formula  space group  system  functional  remark  result
Nd-doped m-HfO2 (P21/c), 6.25 cat% Nd, with 1.56% compensating O vacancies  -  epitaxial constraint: polar phase (111), biaxial strain +2%, orientation of lowest energy for this phase, 1 SQS, Hf30Nd2O63  r²SCAN+rVV10  -  density 10.237 g/cm³; effective polar phonon frequency 328 cm-1
electron-impact fragmentation of Rh(OH)2 gas into the positive ion Rh(OH)⁺ and the negative ion OH⁻  -  -  ωB97M-V//ωB97X-D3(BJ)  not checked against measurements; a ground state's spin is unsure  thermochemical threshold energy at 0 K 9.94 eV
tetragonal Ru2Al3  I4/mmm, No. 139  point defect N_i, ground-state configuration, N adjacent to 2 Al and 4 Ru  r2SCAN meta-GGA  -  vibrational energy ħω of N in the fixed host (lowest of three modes) 64 meV; vibrational energy ħω of N in the fixed host (middle of three modes) 65 meV; vibrational energy ħω of N in the fixed host (highest of three modes) 88 meV
clean Si(001)-(2×1)  -  reaction Si2H6(g) → Si2H5* + H* (dissociative adsorption; Si2H5 goes to the P atom and H to the Si atom) at the two atoms of one dimer (bare Si and bare P), 2.36 nm² supercell  RPBE//r²SCAN+rVV10  r2SCAN+rVV10 missed its lab check on barriers  activation barrier (from the adsorbed state) 0.45 eV; transition-state energy (relative to the separated reactants) 0.57 eV; reverse barrier 1.43 eV; overall barrier (largest rise from any state to a later one) 0.57 eV
alpha-quartz SiO2  -  C_Si–P_Si, charge 0, spin 1/2, about C1 symmetry, nucleus: P with 4 O at 1.45 to 1.58 Å, part of the defect, 4.01 Å from the atom with the most spin  HSE06 hybrid DFT  this charge is never the stable one; the isotropic part lacks core polarization  principal ³¹P hyperfine value (smallest in size) 0.74 MHz; principal ³¹P hyperfine value (middle in size) 0.80 MHz; principal ³¹P hyperfine value (largest in size) 1.97 MHz
pristine (100) surface of TiN  -  reaction [C2H3O2]* + Mo(MeCp)(CO)2(NO) → [C2H3O2]Mo(MeCp)(CO)(NO)* + CO (Mo(MeCp)(CO)2(NO) = dicarbonyl(methylcyclopentadienyl)(nitrosyl)molybdenum) at a full inhibitor layer of acetic acid (bound by AcOH → C2H3O2* + ½ H2; 5.6 per nm²), surface cell area 1.78 nm²  r²SCAN+rVV10  an unconfirmed saddle; other bonds change too  Bader charge of the reacting O atom at the transition state -1.24 e; Bader charge of the reacting Mo atom at the transition state 1.64 e; Bader charge of the reacting C atom at the transition state 1.02 e
bcc Mo(110) / 3.1 O atoms per nm² / hcp Ru(0001) junction  -  bottom layer named first, 14:15 surface-cell coincidence, residual strain ≤ 1.4%, close-packed rows at 11° to those of the preceding crystal  DFT (PBEsol)  the same calculation in r2SCAN missed its lab check; an idealized interface  work of separation (at the weakest cut) 4.17 J/m²
iridium acetylacetonate Ir(acac)3 on iridium (111) precovered with silicon at 15.5 atoms/nm²  -  1.61 nm² cell, acac: acetylacetonate  rev-vdW-DF2  -  longest C-C bond length within the adsorbate 1.50 Å; longest Ir-O bond length within the adsorbate 2.01 Å; longest C-O bond length within the adsorbate 1.29 Å
amorphous Ga2O3  -  O atom (neighbours Ga at 1.87 Å (which has 4 O), Ga at 1.88 Å (5 O), Ga at 1.89 Å (4 O); 2.4 Å from the defect) at an O vacancy (charge 0; the missing O was bonded to 4 Ga; nearest metals Ga at 1.5 Å, Ga at 1.8 Å, Ga at 2.3 Å, Ga at 2.3 Å and Ga at 3.4 Å)  HSE06 on r²SCAN geometries  such values missed their lab check; a learned potential made the glass  quadrupole coupling C_Q of ¹⁷O 7.45 MHz; field-gradient asymmetry η 0.12
gas-phase reaction Hf(MeCp)2(CH3)2 + Si(NH2)4 → Hf(NHSi(NH2)3)(MeCp)(CH3)2 + MeCpH  -  second reactant: a molecular model of an amino group; surface modeled: silicon nitride; MeCpH: 1-methylcyclopentadiene  ωB97M-V//ωB97X-D3(BJ)  not checked against measurements; the new group bends back onto the metal, which a surface may not allow  reaction enthalpy at 298 K 41.9 kJ/mol; Gibbs energy of reaction at 100 °C and 1 bar 31.6 kJ/mol; Gibbs energy of reaction at 200 °C and 1 bar 29.8 kJ/mol; Gibbs energy of reaction at 300 °C and 1 bar 28.3 kJ/mol; Gibbs energy of reaction at 400 °C and 1 bar 27.0 kJ/mol
bare Mo(110)  -  trimethylgallium adsorbed on a full inhibitor layer of butanethiol (bound by BuSH → C4H9S* + ½ H2; 5.9 per nm²), 1.54 nm² cell, gas at 10 Pa  transition-state theory on rev-vdW-DF2//r²SCAN+rVV10  not checked against measurements; with estimated vibrations  log10 of the equilibrium fractional coverage by the intact molecule, ignoring reactions (250 °C) -9.5
CH2CHCHCH* → CH2CHCHC* + H* on Ru(10-11)  -  -  rev-vdW-DF2  not checked against measurements  reaction energy (each species adsorbed separately) -0.67 eV
the transition state in the aqueous cleavage of the Ge-H bond of GeH(GeH3)2-H (a cluster model of germanium) by H3PO4  -  3 further explicit waters, etchant at 1 mol/L, direct path with no adduct; at this point: Ge-O forms, Ge-H breaks and 3 H transfers  B3LYP-D4/C-PCM  -  Ge-H distance (bond to the leaving group) 1.799 Å; magnitude of the imaginary frequency 727 cm-1; Ge-O distance (forming bond) 2.270 Å; angle between the forming bond and the bond to the leaving group 171 degrees
bare W(110) surface  -  reaction [S]* + Hf(OtBu)4 → OtBu* + [S]Hf(OtBu)3* (Hf(OtBu)4 = tetrakis(tert-butoxo)hafnium) at a full inhibitor layer of butanethiol (bound by BuSH → C4H9* + S* + ½ H2; 2.7 per nm²), less one molecule per cell,, 10 Pa gas pressure, 1.48 nm² cell  transition-state theory on r²SCAN+rVV10  not checked against measurements; from a constrained structure, not a true saddle; with estimated vibrations  log10 of the prefactor of the reaction from the adsorbed state in s⁻¹ (250 °C) 9.7; log10 of the rate constant of the reaction from the adsorbed state in s⁻¹ (250 °C) 0.0
TiCl4 adsorbed on a bare TaC(100) slab  -  undissociated, 0.78 molecules/nm²  rev-vdW-DF2  -  shortest bond from adsorbate Ti to surface C 1.99 Å
gas-phase reaction [Mo(OEt)4]2 → 2 Mo(OEt)4  -  -  ωB97M-V//PBE0-D3(BJ)  not checked against measurements; a ground state's spin is unsure  dissociation enthalpy at 298 K 203.4 kJ/mol; Gibbs energy of reaction at 298 K and 1 bar 132 kJ/mol; Gibbs energy of reaction at 500 K and 1 bar 82 kJ/mol; Gibbs energy of reaction at 700 K and 1 bar 34 kJ/mol